Q: What does PBEsol give for Ta2In3 (space group P4/m)?
A: The bulk modulus is 127 GPa.

Task: estimate the SevenNet-0+D3(BJ) (machine-learned potential) result for BeCdSiO4 (space group I-4) (lattice fixed to that of BeCdGeO4).
Answer: bulk modulus 82 GPa

Task: estimate the PBEsol result for RuSi (space group P4/nmm).
Answer: bulk modulus 225 GPa

Q: What does PET-OMat-S (machine-learned potential) give for W2RuNi (space group P4/mmm)?
A: The bulk modulus is 275 GPa.

Q: What does PBEsol give for Hf3V2C3N2 (space group I4/mmm) (lattice fixed to that of Hf3Nb2C3N2)?
A: The bulk modulus is 197 GPa.

Q: What does MACE-MPA-0 (machine-learned potential) give for AuCu7 (space group Fm-3m)?
A: The bulk modulus is 133 GPa.

Q: What does MACE-MPA-0 (machine-learned potential) give for TiPdPb (space group F-43m)?
A: The bulk modulus is 86 GPa.

Q: What does PET-OMat-S (machine-learned potential) give for Zr5GaGe2 (space group I4/mcm)?
A: The bulk modulus is 113 GPa.